Q: What does r2SCAN+rVV10//rev-vdW-DF2 give for crystalline Sc(acac)3 (molecular crystal, space group Pbca, 8 formula units per primitive cell, hypothetical packing copied from the V analogue) (remark: the same calculation in rev-vdW-DF2 missed its lab check on differences between like compounds; melting and decomposition are ignored; a very soft mode may overstate the entropy and pressure)?
A: The log₁₀[p_vap(25 °C)/Pa] is -5.0, the log₁₀[p_vap(75 °C)/Pa] is -1.4, the log₁₀[p_vap(125 °C)/Pa] is 1.3, the log₁₀[p_vap(175 °C)/Pa] is 3.4 and the T_subl at p_sat = 1 Torr is 417 K.